DFT results

Crystal & Symmetry & Theory & ρ [g/cm³] & Energy above the lowest-energy combination of other phases [meV per atom] & Atomization energy per atom [eV per atom] \\
\hline
Li6Zn5O8 & F222 & r2SCAN & 4.27 & 93 & 3.80 \\